First-principles data

At the r²SCAN on HSE06 geometries level, a Pd atom occupying an Al lattice site (Pd_Al) in aluminum nitride (charge +2, spin 1/2, about Cs symmetry, nucleus: Al with 4 N at 1.86 to 1.94 Å, 3.14 Å from the atom with the most spin, mean of 4 alike) (remark: the isotropic part lacks core polarization) shows a ²⁷Al isotropic hyperfine coupling constant of -6.24 MHz and an axial part b of the aluminum-27 hyperfine interaction (A∥ = A_iso + 2b) of 0.32 MHz.